Simulation summary

* gas-phase ion-pair formation e⁻ + Mo(CO)2(PMe3) → Mo(CO)2⁻ + PMe3⁺ + e⁻: ωB97M-V//ωB97X-D3(BJ) (remark: not checked against measurements) 0 K thermochemical threshold energy 8.99 eV
* dissociative attachment process e + SiH2Cl → H + SiHCl⁻ in the gas phase: r²SCAN-D4//ωB97X-D3(BJ) (remark: not checked against measurements) 0 K thermochemical threshold energy 1.38 eV